DFT results

| crystal | system | theory | remark | fraction of reflected electrons that keep their in-plane wavevector | fraction of electrons reflected into another band |
|---|---|---|---|---|---|
| Al termination of θ-CuAl₂(110) at an adsorbate coverage of one S atom per simulation cell | cut with its top layer 1.35 Å above the next (Al) layer, termination variant 1, 163 Å² surface cell | r2SCAN | not checked against measurements | 0.82 | 0.24 |